| Compound | Symmetry | System | Functional | Remark | Result |
|---|---|---|---|---|---|
| CoSi₂ | Fm-3m | C1 (fluorite) structure, fully relaxed tensile deformation in the [100] direction | r2SCAN | run without spin, though a magnetic state lies lower at the highest stress | transverse strain (along [010], at 1% tensile strain) -0.4 %; transverse strain (along [010], at 2.5% tensile strain) -0.9 %; transverse strain (along [010], at 5% tensile strain) -1.8 %; transverse strain (along [010], at 7.5% tensile strain) -2.7 %; transverse strain (along [010], at 10% tensile strain) -3.4 %; transverse strain (along [010], at 12.5% tensile strain) -4.2 % |
| short-circuited W(110)/Hf₀.₅Zr₀.₅O₂(001)/W(110) capacitor with a polar Pca2_1 film | - | monodomain layer 8 cation planes thick, ordered cation sublattice, abrupt junctions, bcc W strained to be commensurate with the layer, P measured from cubic fluorite, O-rich upper interface (1/2 extra per outermost cation), polarized toward it | LDA on r²SCAN+rVV10 geometries | not checked against measurements; includes any change in the interface's reconstruction | energy change from the stoichiometric interface (relative to O2 at 0 K, uncorrected) -4.50 eV per O added |